First-principles data

Pt (Fm-3m), A-type step on the (111) surface, obtained from the unreconstructed stepped (335) surface with single-layer steps and 8.8 Å terraces by PBEsol => reduction in step energy per period due to relaxation 215 meV, broken-bond count per step-edge repeat length (terrace contribution subtracted, neighbour cut-off 3.32 Å) 2, period along the step edge 2.77 Å, step height h 2.26 Å